Computed values

formula & symmetry & functional & remark & formation energy [eV per atom] \\
\hline
Sn2TaSe4Te2 & P3m1, No. 156 & TM & doubtful: it includes the strain energy of another functional's geometry & -0.25 \\
Rb3KCu2As2 & Pm, No. 6 & r²SCAN & - & -0.43 \\
Ge4Se5S & C2/m, No. 12 & GGA-PBEsol & - & -0.20 \\
GaIn3AlN5 & R3m & r²SCAN & - & -0.40 \\
La4HfZrO10 & Amm2 & rMS-RPBEl & doubtful: it includes the strain energy of another functional's geometry & -3.35 \\
Ca4As2HBr & R-3m, No. 166 & LDA & - & -1.32 \\
TaAg5 & P-62m, No. 189 & PET-OMat-S (machine-learned potential) & - & 0.26 \\
L10 FeNi & P4/mmm & GGA-PBEsol & - & -0.05 \\
Sc4AsS3 & I4/mmm, No. 139 & GGA-PBEsol & - & -1.86 \\
SrCa3Au4 & P3m1, No. 156 & GGA-PBEsol & - & -0.54 \\
Pb3CdBi & P21/m & SevenNet-l3i5 (machine-learned potential) & doubtful: it relaxed to a cell whose proportions differ from the given one's by over 8% & 0.02 \\
Lu2Cu2SrPbS6 & Amm2 & AM05 & - & -1.47 \\
Sc6CuTeSe & P-62c, No. 190 & r²SCAN & - & -0.76 \\
Fe6InSi & P-6m2, No. 187 & MS2 & doubtful: it includes the strain energy of another functional's geometry & -0.01 \\
Zr3Pd2Ni2Bi2P2 & Pm, No. 6 & GGA-PBEsol & - & -0.74 \\
Ga5N2P2As & Imm2 & r²SCAN & - & -0.36 \\